tetragonal K2UO4 (potassium uranate) (I4/mmm), (001) face, 19.8 Å thick / HSEsol / valence band maximum below the vacuum level 4.9 eV
rhombohedral LiAlPb2O6 (R3), neutral oxygen interstitial, 40-atom supercell, referenced to the pure elements / r2SCAN meta-GGA / ΔEf 1.8 eV
stannite-type Cu2HgGeTe4, (100) face, 15.3 Å thick / r2SCAN meta-GGA / EA 4.7 eV
tetragonal BaBi4O6Cl2 (I4/mmm), neutral oxygen monovacancy (next to 2 Bi), 26-atom supercell, referenced to the pure elements / r2SCAN meta-GGA (remark: doubtful: it includes the strain energy of another functional's geometry) / ΔEf 2.3 eV
orthorhombic Ag2GeS2Se (Cmc21), (100) face, 11.8 Å thick / DFT (PBEsol) / E_surf 0.2 J/m2
B3 magnesium selenide, manganese substituting for magnesium, sublattice concentration 1/27 / vdW-DF2 / total magnetization of the cell 5 Bohr magnetons / maximum spin magnetic moment on a single atom 4.259 Bohr magnetons
orthorhombic CoNiGe (Pmc21), (110) face, 10.0 Å thick / r2SCAN+rVV10 / net magnetic moment μ 0.5 μ_B/atom
tetragonal RhNbO4 (I41md), (100) face, 10.1 Å thick / r2SCAN meta-GGA / E_surf 1.2 J/m2
tetragonal molybdenum digermanide / DFT-LDA / mean density of states in a window of roughly ±0.4 eV centred on EF 0.244 states/eV per atom
tetragonal RhPt (P4/nmm), (110) face, 7.7 Å thick / PBEsol+DMFT / largest screened d-shell local moment in the paramagnetic phase 0.281 Bohr magnetons / largest unscreened (instantaneous) d-shell local moment 1.341 Bohr magnetons / effective mass enhancement 1.218
trigonal Ge6SSe4Te (P3m1), neutral selenium-on-germanium antisite (site 6 of 6), simulation box of 48 atoms / r2SCAN meta-GGA (remark: doubtful: the moment doesn't fit the electron count, so bands are partly filled on this k-mesh) / theoretical gap between the highest occupied and lowest unoccupied levels 0.000 eV
tetragonal ZrV2B2 (I4/mmm), niobium substituting for vanadium, sublattice concentration 1/10 / r2SCAN meta-GGA / substitutional energy 0.7 eV
cubic Ti3Sn (Pm-3m), lithium substituting for tin, sublattice concentration 1/8 / HISS / mean density of states in a window of roughly ±0.4 eV centred on EF 0.811 states/eV per atom
tetragonal Co5GeSi4 (P4/m), (101) face, 9.7 Å thick / r2SCAN+rVV10 / WF 4.8 eV
tetragonal Y4AuAl3 (P4/mmm), (110) face, 7.6 Å thick / r2SCAN meta-GGA / WF 3.6 eV
ZrIrSi, (100) thin film, about 13 Å thick, with lead in place of the outermost silicon / DFT (PBEsol) / mean distance to the closest neighbouring atom 2.538 Å / thickness excluding van der Waals radii 14.04 Å / substituent–host NN distance in the slab 2.712 Å